First-principles data

compound & symmetry & system & method & result \\
\hline
La-Pt-Pd-Al compound LaPtPdAl2 & #129 & (100) surface, d_slab = 4.4 Å & DFT-r2SCAN & calculated band-gap energy 0.00 eV \\
potassium gold hydride (KAuH3) & #139 & Ca substitutional on K, substituted fraction x = 1/8 & AM05 & calculated widest DOS gap near the Fermi level EF 1.139 eV; calculated gap between the highest occupied and lowest unoccupied levels 0.000 eV \\